Calculated properties

Within PBEsol+DMFT, monoclinic ordered Zr₁.₂₅Ti₀.₇₅O [Cm, #8] is found to have a calculated band gap of 0.00 eV.
Within HLE16, a (11-20) slab of rhombohedral ordered In₀.₄Al₀.₆P₀.₆Sb₀.₄ [R3m, #160] (4.2 Å film) is found to have an electron affinity of 4.34 eV.